* melt-quenched amorphous InGaZnO4 (quench rate 270 K/ps), O atom (neighbours Zn at 1.88 Å (which has 4 O), Zn at 1.97 Å (3 O), Zn at 1.98 Å (4 O), Zn at 2.05 Å (4 O); 2.69 Å from the defect) at an O vacancy holding one H (charge -1; as H on metal; the missing O was bonded to 1 In, 1 Ga and 2 Zn; nearest metals Ga at 1.7 Å, Zn at 1.9 Å, In at 2.1 Å, Zn at 2.2 Å and Zn at 3.4 Å): LAK on r²SCAN geometries (remark: such values missed their lab check; a learned potential made the glass; metals trap two of the electrons, and in HSE06 such forms are almost never as stable as charge +1) nuclear quadrupole coupling constant C_Q of ¹⁷O 3.00 MHz, asymmetry η_Q of the quadrupole coupling tensor 0.14
* amorphous mixed oxide of indium, gallium and zinc in the atomic proportions 3:1:1, O atom (bonded to 2 In and 2 Ga at 1.94 to 2.24 Å), undefected host, quenched structure no. 7: r²SCAN (remark: such values missed their lab check; a learned potential made the glass) nuclear quadrupole coupling constant C_Q of ¹⁷O 1.69 MHz, asymmetry η_Q of the quadrupole coupling tensor 0.54
* amorphous indium zinc oxide with an atomic In:Zn ratio of 1:3, O atom (bonded to 1 In and 3 Zn; 3.96 Å from the defect) at interstitial H (charge -1; as a hydroxyl; nearest metals Zn at 2.3 Å, Zn at 2.4 Å, Zn at 2.5 Å, Zn at 2.5 Å and Zn at 2.5 Å): HSE06 on r²SCAN geometries (remark: such values missed their lab check; a learned potential made the glass; it may ionize in a larger cell; metals trap two of the electrons, and in HSE06 such forms are almost never as stable as charge +1) nuclear quadrupole coupling constant C_Q of ¹⁷O -2.56 MHz
* amorphous mixed oxide of indium, gallium and zinc in the atomic proportions 2:3:1, O atom (bonded to 2 Ga and 1 Zn; 2.45 Å from the defect) at an O vacancy holding one H (charge -1; as H on metal; the missing O was bonded to 1 In, 2 Ga and 1 Zn; nearest metals In at 1.6 Å, Ga at 2.0 Å, Ga at 2.1 Å, Zn at 2.7 Å and Ga at 3.5 Å): HSE06 on r²SCAN geometries (remark: such values missed their lab check; a learned potential made the glass; it may ionize in a larger cell; metals trap two of the electrons, and in HSE06 such forms are almost never as stable as charge +1) nuclear quadrupole coupling constant C_Q of ¹⁷O 4.94 MHz